B2 TiBe, r²SCAN geometry by PBEsol + Boltzmann transport with a constant mean free path (remark: not checked against measurements) => orbital contribution to the transverse MR ratio (3-axis avg., B·λ = 100 T·nm) 2.1 %, orbital contribution to the transverse MR ratio (3-axis avg., B·λ = 1000 T·nm) 92 %, orbital contribution to the longitudinal magnetoresistance at Bλ = 100 T nm, averaged over x, y and z 1.5 %, orbital contribution to the longitudinal magnetoresistance at Bλ = 1000 T nm, averaged over x, y and z 24 %
CaPtSn in Pnma, No. 62, geometry optimized at the r²SCAN level, axis convention b < a < c by LAK + Boltzmann transport with a constant mean free path (remark: not checked against measurements) => orbital contribution to the transverse MR ratio (3-axis avg., B·λ = 100 T·nm) 1.9 %, orbital contribution to the transverse MR ratio (3-axis avg., B·λ = 1000 T·nm) 37 %, orbital contribution to the longitudinal magnetoresistance at Bλ = 100 T nm, averaged over x, y and z 0.94 %, orbital contribution to the longitudinal magnetoresistance at Bλ = 1000 T nm, averaged over x, y and z 16 %
Pt5TlP in P4/mmm, No. 123, r²SCAN geometry by LAK + Boltzmann transport with a constant mean free path (remark: not checked against measurements) => orbital contribution to the transverse MR ratio (3-axis avg., B·λ = 100 T·nm) 1.1 %, orbital contribution to the transverse MR ratio (3-axis avg., B·λ = 1000 T·nm) 41 %, orbital contribution to the longitudinal magnetoresistance at Bλ = 100 T nm, averaged over x, y and z 0.36 %, orbital contribution to the longitudinal magnetoresistance at Bλ = 1000 T nm, averaged over x, y and z 9.8 %
Zr3O in R32, No. 155, r²SCAN geometry by r2SCAN + Boltzmann transport with a constant mean free path (remark: not checked against measurements) => orbital contribution to the transverse MR ratio (3-axis avg., B·λ = 100 T·nm) 4.3 %, orbital contribution to the transverse MR ratio (3-axis avg., B·λ = 1000 T·nm) 96 %, orbital contribution to the longitudinal magnetoresistance at Bλ = 100 T nm, averaged over x, y and z 1.8 %, orbital contribution to the longitudinal magnetoresistance at Bλ = 1000 T nm, averaged over x, y and z 28 %
BaNi2P4 in I4/mmm, r2SCAN structure by LAK + Boltzmann transport with a constant mean free path (remark: not checked against measurements) => orbital contribution to the transverse MR ratio (3-axis avg., B·λ = 100 T·nm) 2.5 %, orbital contribution to the transverse MR ratio (3-axis avg., B·λ = 1000 T·nm) 60 %, orbital contribution to the longitudinal magnetoresistance at Bλ = 100 T nm, averaged over x, y and z 1.0 %, orbital contribution to the longitudinal magnetoresistance at Bλ = 1000 T nm, averaged over x, y and z 16 %
A15 Nb3Al in Pm-3n, r2SCAN structure by r2SCAN + spin-orbit coupling + Boltzmann transport with a constant mean free path (remark: not checked against measurements; the lattice has imaginary phonons at 295 K in one or more functionals) => orbital contribution to the transverse MR ratio (3-axis avg., B·λ = 100 T·nm) 3.6 %, orbital contribution to the transverse MR ratio (3-axis avg., B·λ = 1000 T·nm) 78 %, orbital contribution to the longitudinal magnetoresistance at Bλ = 100 T nm, averaged over x, y and z 1.2 %, orbital contribution to the longitudinal magnetoresistance at Bλ = 1000 T nm, averaged over x, y and z 15 %
KAu4Sn2 in I-4c2, No. 120, r²SCAN geometry by HSE06 + Boltzmann transport with a constant mean free path (remark: not checked against measurements) => orbital contribution to the transverse MR ratio (3-axis avg., B·λ = 100 T·nm) 5.0 %, orbital contribution to the transverse MR ratio (3-axis avg., B·λ = 1000 T·nm) 86 %, orbital contribution to the longitudinal magnetoresistance at Bλ = 100 T nm, averaged over x, y and z 1.7 %, orbital contribution to the longitudinal magnetoresistance at Bλ = 1000 T nm, averaged over x, y and z 24 %
CaZnGe in P63/mmc, r2SCAN structure by r2SCAN + spin-orbit coupling + Boltzmann transport with a constant mean free path (remark: not checked against measurements) => orbital contribution to the transverse MR ratio (3-axis avg., B·λ = 100 T·nm) 2.5 %, orbital contribution to the transverse MR ratio (3-axis avg., B·λ = 1000 T·nm) 150 %, orbital contribution to the longitudinal magnetoresistance at Bλ = 100 T nm, averaged over x, y and z 0.24 %, orbital contribution to the longitudinal magnetoresistance at Bλ = 1000 T nm, averaged over x, y and z 4.0 %
AuCu3-type YSn3, r²SCAN geometry by HSE06 + Boltzmann transport with a constant mean free path (remark: not checked against measurements) => orbital contribution to the transverse MR ratio (3-axis avg., B·λ = 100 T·nm) 2.5 %, orbital contribution to the transverse MR ratio (3-axis avg., B·λ = 1000 T·nm) 53 %, orbital contribution to the longitudinal magnetoresistance at Bλ = 100 T nm, averaged over x, y and z 1.8 %, orbital contribution to the longitudinal magnetoresistance at Bλ = 1000 T nm, averaged over x, y and z 25 %
LaRh3Si2 in P6/mmm, No. 191, r²SCAN geometry by LAK + Boltzmann transport with a constant mean free path (remark: not checked against measurements) => orbital contribution to the transverse MR ratio (3-axis avg., B·λ = 100 T·nm) 1.3 %, orbital contribution to the transverse MR ratio (3-axis avg., B·λ = 1000 T·nm) 25 %, orbital contribution to the longitudinal magnetoresistance at Bλ = 100 T nm, averaged over x, y and z 0.62 %, orbital contribution to the longitudinal magnetoresistance at Bλ = 1000 T nm, averaged over x, y and z 12 %
BaAlGeF in P4/nmm, No. 129, r²SCAN geometry by HSE06 + Boltzmann transport with a constant mean free path (remark: not checked against measurements; it may really have a gap in this method) => orbital contribution to the transverse MR ratio (3-axis avg., B·λ = 100 T·nm) 7.5 %, orbital contribution to the transverse MR ratio (3-axis avg., B·λ = 1000 T·nm) 220 %, orbital contribution to the longitudinal magnetoresistance at Bλ = 100 T nm, averaged over x, y and z 4.8 %, orbital contribution to the longitudinal magnetoresistance at Bλ = 1000 T nm, averaged over x, y and z 34 %
HfIrGe in Pnma, No. 62, geometry optimized at the r²SCAN level, axis convention b < a < c by PBEsol + Boltzmann transport with a constant mean free path (remark: not checked against measurements) => orbital contribution to the transverse MR ratio (3-axis avg., B·λ = 100 T·nm) 1.0 %, orbital contribution to the transverse MR ratio (3-axis avg., B·λ = 1000 T·nm) 34 %, orbital contribution to the longitudinal magnetoresistance at Bλ = 100 T nm, averaged over x, y and z 0.76 %, orbital contribution to the longitudinal magnetoresistance at Bλ = 1000 T nm, averaged over x, y and z 19 %
CsCl-type RuSi in Pm-3m, r2SCAN structure by r2SCAN + Boltzmann transport with a constant mean free path (remark: not checked against measurements) => orbital contribution to the transverse MR ratio (3-axis avg., B·λ = 100 T·nm) 2.6 %, orbital contribution to the transverse MR ratio (3-axis avg., B·λ = 1000 T·nm) 55 %, orbital contribution to the longitudinal magnetoresistance at Bλ = 100 T nm, averaged over x, y and z 2.0 %, orbital contribution to the longitudinal magnetoresistance at Bλ = 1000 T nm, averaged over x, y and z 27 %
Ta4AlC3 in P63/mmc, r2SCAN structure by r2SCAN + Boltzmann transport with a constant mean free path (remark: not checked against measurements) => orbital contribution to the transverse MR ratio (3-axis avg., B·λ = 100 T·nm) 2.3 %, orbital contribution to the transverse MR ratio (3-axis avg., B·λ = 1000 T·nm) 50 %, orbital contribution to the longitudinal magnetoresistance at Bλ = 100 T nm, averaged over x, y and z 1.1 %, orbital contribution to the longitudinal magnetoresistance at Bλ = 1000 T nm, averaged over x, y and z 17 %
rubidium hexabromoantimonate(IV) in Fm-3m, No. 225, r²SCAN geometry by r2SCAN + spin-orbit coupling + Boltzmann transport with a constant mean free path (remark: not checked against measurements; without dispersion, so weakly bound layers or chains may lie too far apart) => orbital contribution to the transverse MR ratio (3-axis avg., B·λ = 100 T·nm) 0.23 %, orbital contribution to the transverse MR ratio (3-axis avg., B·λ = 1000 T·nm) 15 %, orbital contribution to the longitudinal magnetoresistance at Bλ = 100 T nm, averaged over x, y and z 0.40 %, orbital contribution to the longitudinal magnetoresistance at Bλ = 1000 T nm, averaged over x, y and z 18 %
full-Heusler ScNi2In, r²SCAN geometry by r2SCAN + Boltzmann transport with a constant mean free path (remark: not checked against measurements) => orbital contribution to the transverse MR ratio (3-axis avg., B·λ = 100 T·nm) 0.82 %, orbital contribution to the transverse MR ratio (3-axis avg., B·λ = 1000 T·nm) 26 %, orbital contribution to the longitudinal magnetoresistance at Bλ = 100 T nm, averaged over x, y and z 0.27 %, orbital contribution to the longitudinal magnetoresistance at Bλ = 1000 T nm, averaged over x, y and z 7.5 %